1. BaRuIrAs₂ [I-4m2]: HSE06 hybrid DFT (remark: doubtful: it includes the strain energy of another functional's geometry) formation energy per atom -0.86 eV/atom
2. Ta₆RhNi [Pm-3]: r2SCAN meta-GGA formation energy per atom -0.21 eV/atom
3. Al₃B₄N₆As [R3m]: DFT-LDA (remark: doubtful: it includes the strain energy of another functional's geometry) formation energy per atom -1.03 eV/atom
4. Fe₇Co [P-6m2]: SevenNet-l3i5 (machine-learned potential) formation energy per atom -0.05 eV/atom